DFT results

According to r2SCAN+rVV10, RuGa2Sb6 (space group P-1) has a mass per unit volume of 6.85 g/cm3, a signed distance to the hull of all other phases (positive above) of 84 meV atom⁻¹ and an atomisation energy per atom of 3.39 eV/atom.

According to r2SCAN+rVV10, MnZn2CaN16H32Cl8 (space group #10) (remark: the magnetic order is undecided) has a max. atomic moment of 4.25 μ_B.

At the r2SCAN+rVV10 level, Cu8YCa9O16Cl4 (space group #65) shows a mass per unit volume of 4.54 g/cm3, a signed distance to the hull of all other phases (positive above) of 15 meV atom⁻¹, an atomisation energy per atom of 5.09 eV/atom and an electronic density of states at the Fermi level N(EF) of 0.09 per eV per atom.

At the r2SCAN level, the zirconium nitride Zr26N27 (space group #225) shows a formation energy per atom of -1.93 eV/atom.

At the HSE06 level, UW9O30 (space group Pmma) shows a mass per unit volume of 6.93 g/cm3 and a signed distance to the hull of all other phases (positive above) of 44 meV atom⁻¹.

According to r2SCAN, the (11-20) surface plane of zinc aluminum molybdenum oxide ZnAlMoO4 (space group #160) has a surface energy of 2.00 J/m².

At the r2SCAN level, CrZr15O7N17 (space group P1) shows a formation energy per atom of -2.19 eV/atom.

At the r2SCAN level, an isolated O solute atom in hafnium tantalum carbide Hf4Ta2C5 (space group #12) shows a heat of solution of oxygen on the carbon sublattice of -4.52 eV, an E_sol(O_C) at the solubility limit of 1.29 eV and an O_C defect relaxation volume ΔV_rel of -0.9 Å^3.

According to r2SCAN, intermetallic Ta2IrAl3 (space group #63) has a modulus of elasticity in shear of 117 GPa and a tensile modulus of 295 GPa.

At the r2SCAN level, the (201) surface of Ca3Pt2 (space group P4/mbm) shows an E_vac − EF of 3.15 eV.

At the r2SCAN+rVV10 level, Po4O16SeTe3 (space group #1) shows a bulk elastic modulus of 61 GPa.

At the r2SCAN level, CrSi11O25 (space group P1) shows a mass per unit volume of 2.12 g/cm3, a signed distance to the hull of all other phases (positive above) of 25 meV atom⁻¹ and an atomisation energy per atom of 6.25 eV/atom.

At the r2SCAN level, Ti2Mn3Co (space group P63/mmc) shows a net magnetic moment μ of 1.26 μ_B/atom.

According to r2SCAN, Zr3BN (space group #63) has a modulus of elasticity in shear of 93 GPa and a tensile modulus of 236 GPa.

According to r2SCAN+rVV10, AlGaCuAgS4 (space group #17) has a bulk elastic modulus of 81 GPa.

According to optB86b-vdW, Y3O4HSe (space group #5) has a volume per atom of 14.7 Å^3/atom.